Computed values

Calculations on AgTeO$_2$(NO$_3$) (space group Pbcn, #60) with r²SCAN yield a mean phonon frequency (Ag) of 81 cm-1, a mean phonon frequency (N) of 915 cm-1, a mean phonon frequency (Te) of 175 cm-1 and a mean phonon frequency (O) of 444 cm-1. With r2SCAN+U, we obtain for K$_3$Ca$_2$UO$_6$ (space group C2/m, #12) a mean phonon frequency (K) of 144 cm-1, a mean phonon frequency (Ca) of 232 cm-1, a mean phonon frequency (U) of 150 cm-1 and a mean phonon frequency (O) of 350 cm-1. With r²SCAN, we obtain for pyrochlore neodymium ruthenate a mean phonon frequency (Nd) of 132 cm-1, a mean phonon frequency (Ru) of 233 cm-1 and a mean phonon frequency (O) of 421 cm-1. With r²SCAN, we obtain for CrUSe$_3$ (space group Pnma, #62) a mean phonon frequency (Cr) of 179 cm-1, a mean phonon frequency (U) of 78 cm-1 and a mean phonon frequency (Se) of 137 cm-1.